{"compound": "orthorhombic Co5Al", "space_group": "Cmmm, no. 65", "method": "r2SCAN", "formation energy [eV/atom]": -0.15}
{"compound": "CoGa3", "space_group": "P42/mnm", "method": "r2SCAN", "states at the Fermi level per eV per atom of its element (Co 3d)": 0.38, "states at the Fermi level per eV per atom of its element (Ga 4s)": 0.021, "states at the Fermi level per eV per atom of its element (Ga 4p)": 0.11}
{"compound": "K4SrPu3O12", "space_group": "R-3", "method": "r2SCAN+U", "site moments (Pu) [μB]": 1.93}
{"compound": "orthorhombic LaScPt2", "space_group": "Amm2, no. 38", "method": "r2SCAN", "permittivity at 633 nm (ε1)": 5.7, "permittivity at 633 nm (ε2)": 15}